{"compound": "low-density amorphous InGaZnO4 (5.24 g/cm³)", "system": "O atom (bonded to 2 Ga and 1 Zn; to 2 Ga and 2 Zn without the defect; 2.65 Å from the defect) at an O vacancy holding one H (charge +1; as H on metal; the missing O was bonded to 2 Ga and 1 Zn; nearest metals Ga at 1.7 Å, Ga at 1.8 Å, Zn at 3.4 Å, Ga at 3.9 Å and In at 3.9 Å)", "method": "LAK on r²SCAN geometries", "remark": "such values missed their lab check; a learned potential made the glass", "C_Q(¹⁷O) [MHz]": -3.73}
{"compound": "a-In–Ga–Zn–O with cation ratio In:Ga:Zn = 1:3:2", "system": "O atom (bonded to 1 In and 2 Ga; 2.75 Å from the defect) at an O vacancy holding one H (charge +1; as H on metal; the missing O was bonded to 3 Ga and 1 Zn; nearest metals Ga at 1.8 Å, Ga at 2.2 Å, Ga at 2.3 Å, Zn at 2.3 Å and Ga at 2.9 Å)", "method": "LAK on r²SCAN geometries", "remark": "such values missed their lab check; a learned potential made the glass", "C_Q(¹⁷O) [MHz]": 5.06}
{"compound": "amorphous InGaO_x (In/Ga = 1/2)", "system": "O atom (bonded to 2 In and 1 Ga; 2.87 Å from the defect) at interstitial H (charge -1; as H on metal; nearest metals In at 1.8 Å, Ga at 1.9 Å, Ga at 3.2 Å, In at 3.3 Å and Ga at 3.7 Å)", "method": "LAK on r²SCAN geometries", "remark": "such values missed their lab check; a learned potential made the glass; usually not the lowest form at this charge", "C_Q(¹⁷O) [MHz]": 4.69}
{"compound": "a-In–Ga–Zn–O with cation ratio In:Ga:Zn = 2:1:1", "system": "O atom (bonded to 2 In and 1 Ga; 3.75 Å from the defect) at an O vacancy (charge 0; the missing O was bonded to 2 In and 1 Ga; nearest metals Ga at 1.6 Å, In at 1.7 Å, In at 2.2 Å, Zn at 3.8 Å and In at 3.9 Å)", "method": "LAK on r²SCAN geometries", "remark": "such values missed their lab check; a learned potential made the glass", "C_Q(¹⁷O) [MHz]": 4.66}
{"compound": "a-In–Ga–Zn–O with cation ratio In:Ga:Zn = 5:1:6", "system": "O atom (bonded to 3 In and 1 Zn; to 4 In and 1 Zn without the defect; 1.99 Å from the defect) at an O vacancy (charge +2; the missing O was bonded to 4 In; nearest metals In at 1.7 Å, In at 2.1 Å, In at 2.3 Å, In at 2.5 Å and Zn at 3.2 Å)", "method": "HSE06 on r²SCAN geometries", "remark": "such values missed their lab check; a learned potential made the glass; includes a lasting rearrangement of the glass", "C_Q(¹⁷O) [MHz]": 1.84}
{"compound": "amorphous InZnO_x (In/Zn = 5/1)", "system": "O atom (bonded to 4 In at 2.07 to 2.33 Å), pristine structure from quench run 2", "method": "LAK on r²SCAN geometries", "remark": "such values missed their lab check; a learned potential made the glass", "C_Q(¹⁷O) [MHz]": 2.79}